Calculated properties

formula, space group, case, functional, result
KCaAs, P4/nmm, -, r²SCAN+rVV10, formation enthalpy -1.0 eV atom⁻¹
Sr15In16GeO40, "P1, triclinic", -, r²SCANh, theoretical electronic band gap E_g with SOC included 2.22 eV; volumetric mass density 5.73 g/cm³; energy relative to competing phases 86 meV atom⁻¹
orthorhombic magnesium silicon nitride, -, gap: HSE06, the Bethe-Salpeter equation (on r²SCAN's bands), lowest singlet exciton binding energy from the Bethe–Salpeter equation 0.366 eV; splitting between the lowest singlet and the lowest bright exciton 130 meV; E(first non-dark singlet) − E(S_1) 130 meV
Zn4Te3Se, "P-43m, cubic", "face: (1 1 0), atoms: as cut", a search for surface states (r²SCAN+rVV10), theoretical portion of the bandgap spanned by surface states 0.23 eV; theoretical energy by which filled surface states extend into the bandgap 0.01 eV; theoretical extension of empty surface states into the gap from the conduction band edge 0.22 eV
K3GaSe3, "P2_1/c, monoclinic", -, HSE06, theoretical bandgap energy 3.2 eV
RbKTe2, "Pmc2_1, orthorhombic", -, HSEsol, theoretical bandgap energy 1.5 eV
MnFe3Si4, "R3, rhombohedral", interstitial O atom, r2SCAN, O–host binding energy for a single guest atom 0.09 eV; relaxation volume of one O interstitial 13.7 Å^3; change in the cell's net magnetic moment due to a single oxygen interstitial 0.82 Bohr magnetons
Zr6RuO, "P-1, triclinic", (121) surface plane, r2SCAN, surface energy 1.9 J m⁻²
MnFeGa2, "P4/mmm, tetragonal", -, r2SCAN, bulk modulus B 122 GPa
Na4Ti5O12, P-3, (01-12) surface, r2SCAN, cation-site H2O adsorption energy -0.86 eV; cation-site CO adsorption energy -0.20 eV; adsorption energy difference (CO minus H2O) at a metal or metalloid cation site 0.65 eV
Ba17MnCr12S36, "P1, triclinic", (110) surface plane, r2SCAN, surface energy 0.6 J m⁻²
MgCd2ZnTe4, "I-4, tetragonal", -, "a calculation of effective masses (r²SCAN on HSE06's structure, without spin-orbit coupling)", smallest principal value of the conduction-band effective mass tensor 0.14 m0; effective electron mass m_n* in the direction of largest mass 0.14 m0; electron effective mass for density of states calculations 0.13 m0; energy separation to the next conduction band at the CBM 1.28 eV; smallest vertical gap to the next band up among states near the conduction band edge 1.19 eV; absolute CBM offset between spin channels 0.00 eV